DFT results

When NaGdGeO4 (space group #62) is calculated with a learned potential, harmonic, on a structure that the potential relaxed and DFT didn't, the lowest Γ-point optical phonon frequency from a machine-learned potential (negative if imaginary) is 61 1/cm, the MLIP highest zone-center phonon frequency without the non-analytical correction is 840 1/cm, the MLIP-predicted frequency of the softest cell-doubling mode (negative for an unstable mode) is 40 1/cm, the largest imaginary phonon frequency from a machine-learning potential (given as negative, 0 if none) is 0 1/cm, the highest phonon wavenumber calculated with a machine-learning force field is 846 1/cm and the average phonon frequency from a machine-learning interatomic potential is 345 1/cm.
We ran a learned potential, harmonic, on a structure that the potential relaxed and DFT didn't on CsLaCdS3 (space group Cmcm) and found that its lowest Γ-point optical phonon frequency from a machine-learned potential (negative if imaginary) is 37 1/cm, its MLIP highest zone-center phonon frequency without the non-analytical correction is 295 1/cm, its MLIP-predicted frequency of the softest cell-doubling mode (negative for an unstable mode) is 16 1/cm, its largest imaginary phonon frequency from a machine-learning potential (given as negative, 0 if none) is 0 1/cm, its highest phonon wavenumber calculated with a machine-learning force field is 307 1/cm and its average phonon frequency from a machine-learning interatomic potential is 155 1/cm.
We ran a learned potential, harmonic, on a structure that the potential relaxed and DFT didn't on MgC2 (space group #136) and found that its lowest Γ-point optical phonon frequency from a machine-learned potential (negative if imaginary) is -106 1/cm, its MLIP highest zone-center phonon frequency without the non-analytical correction is 1963 1/cm, its MLIP-predicted frequency of the softest cell-doubling mode (negative for an unstable mode) is -111 1/cm, its largest imaginary phonon frequency from a machine-learning potential (given as negative, 0 if none) is -111 1/cm and its highest phonon wavenumber calculated with a machine-learning force field is 1964 1/cm.
When Ca8Mn15SnSb16 (space group #8) (element: Sn) is calculated with a learned potential, harmonic, on a structure that the potential relaxed and DFT didn't, the lowest Γ-point optical phonon frequency from a machine-learned potential (negative if imaginary) is 38 1/cm, the MLIP highest zone-center phonon frequency without the non-analytical correction is 198 1/cm, the MLIP-predicted frequency of the softest cell-doubling mode (negative for an unstable mode) is 29 1/cm, the largest imaginary phonon frequency from a machine-learning potential (given as negative, 0 if none) is 0 1/cm, the highest phonon wavenumber calculated with a machine-learning force field is 199 1/cm and the average phonon frequency from a machine-learning interatomic potential is 128 1/cm.
When Y7FeAl24O48 (space group #5) (element: Fe) is calculated with a learned potential, harmonic, on a structure that the potential relaxed and DFT didn't, the lowest Γ-point optical phonon frequency from a machine-learned potential (negative if imaginary) is 82 1/cm, the MLIP highest zone-center phonon frequency without the non-analytical correction is 950 1/cm, the MLIP-predicted frequency of the softest cell-doubling mode (negative for an unstable mode) is 64 1/cm, the largest imaginary phonon frequency from a machine-learning potential (given as negative, 0 if none) is 0 1/cm, the highest phonon wavenumber calculated with a machine-learning force field is 950 1/cm and the average phonon frequency from a machine-learning interatomic potential is 462 1/cm.
When Y20FeSi11 (space group #38) (element: Fe) is calculated with a learned potential, harmonic, on a structure that the potential relaxed and DFT didn't, the lowest Γ-point optical phonon frequency from a machine-learned potential (negative if imaginary) is -23 1/cm, the MLIP highest zone-center phonon frequency without the non-analytical correction is 297 1/cm, the MLIP-predicted frequency of the softest cell-doubling mode (negative for an unstable mode) is 20 1/cm, the largest imaginary phonon frequency from a machine-learning potential (given as negative, 0 if none) is -23 1/cm and the highest phonon wavenumber calculated with a machine-learning force field is 297 1/cm.
We ran a learned potential, harmonic, on a structure that the potential relaxed and DFT didn't on Cd16Zn7SnSe16S8 (space group Pm) and found that its lowest Γ-point optical phonon frequency from a machine-learned potential (negative if imaginary) is -15 1/cm, its MLIP highest zone-center phonon frequency without the non-analytical correction is 337 1/cm, its MLIP-predicted frequency of the softest cell-doubling mode (negative for an unstable mode) is -18 1/cm, its largest imaginary phonon frequency from a machine-learning potential (given as negative, 0 if none) is -18 1/cm and its highest phonon wavenumber calculated with a machine-learning force field is 340 1/cm.
We ran a learned potential, harmonic, on a structure that the potential relaxed and DFT didn't on PrAg3Te3 (space group #148) and found that its lowest Γ-point optical phonon frequency from a machine-learned potential (negative if imaginary) is 33 1/cm, its MLIP highest zone-center phonon frequency without the non-analytical correction is 148 1/cm, its MLIP-predicted frequency of the softest cell-doubling mode (negative for an unstable mode) is 20 1/cm, its largest imaginary phonon frequency from a machine-learning potential (given as negative, 0 if none) is 0 1/cm, its highest phonon wavenumber calculated with a machine-learning force field is 163 1/cm and its average phonon frequency from a machine-learning interatomic potential is 92 1/cm.
We ran a learned potential, harmonic, on a structure that the potential relaxed and DFT didn't on Ba3RuO7 (space group #127) and found that its lowest Γ-point optical phonon frequency from a machine-learned potential (negative if imaginary) is -143 1/cm, its MLIP highest zone-center phonon frequency without the non-analytical correction is 715 1/cm, its MLIP-predicted frequency of the softest cell-doubling mode (negative for an unstable mode) is -134 1/cm, its largest imaginary phonon frequency from a machine-learning potential (given as negative, 0 if none) is -143 1/cm and its highest phonon wavenumber calculated with a machine-learning force field is 715 1/cm.
When Zn2Fe(PO4)2 (space group #147) is calculated with a learned potential, harmonic, on a structure that the potential relaxed and DFT didn't, the lowest Γ-point optical phonon frequency from a machine-learned potential (negative if imaginary) is 96 1/cm, the MLIP highest zone-center phonon frequency without the non-analytical correction is 1238 1/cm, the MLIP-predicted frequency of the softest cell-doubling mode (negative for an unstable mode) is 47 1/cm, the largest imaginary phonon frequency from a machine-learning potential (given as negative, 0 if none) is 0 1/cm, the highest phonon wavenumber calculated with a machine-learning force field is 1305 1/cm and the average phonon frequency from a machine-learning interatomic potential is 470 1/cm.
We ran a learned potential, harmonic, on a structure that the potential relaxed and DFT didn't on Ba4HfO6 (space group #167) and found that its lowest Γ-point optical phonon frequency from a machine-learned potential (negative if imaginary) is 49 1/cm, its MLIP highest zone-center phonon frequency without the non-analytical correction is 591 1/cm, its MLIP-predicted frequency of the softest cell-doubling mode (negative for an unstable mode) is 42 1/cm, its largest imaginary phonon frequency from a machine-learning potential (given as negative, 0 if none) is 0 1/cm, its highest phonon wavenumber calculated with a machine-learning force field is 596 1/cm and its average phonon frequency from a machine-learning interatomic potential is 236 1/cm.
When Lu2MoO6 (space group C2/c) is calculated with a learned potential, harmonic, on a structure that the potential relaxed and DFT didn't, the lowest Γ-point optical phonon frequency from a machine-learned potential (negative if imaginary) is 75 1/cm, the MLIP highest zone-center phonon frequency without the non-analytical correction is 887 1/cm, the MLIP-predicted frequency of the softest cell-doubling mode (negative for an unstable mode) is 44 1/cm, the largest imaginary phonon frequency from a machine-learning potential (given as negative, 0 if none) is 0 1/cm, the highest phonon wavenumber calculated with a machine-learning force field is 904 1/cm and the average phonon frequency from a machine-learning interatomic potential is 364 1/cm.
We ran a learned potential, harmonic, on a structure that the potential relaxed and DFT didn't on La3WSi6O18 (space group #143) and found that its lowest Γ-point optical phonon frequency from a machine-learned potential (negative if imaginary) is 29 1/cm, its MLIP highest zone-center phonon frequency without the non-analytical correction is 1095 1/cm, its MLIP-predicted frequency of the softest cell-doubling mode (negative for an unstable mode) is 43 1/cm, its largest imaginary phonon frequency from a machine-learning potential (given as negative, 0 if none) is -28 1/cm and its highest phonon wavenumber calculated with a machine-learning force field is 1119 1/cm.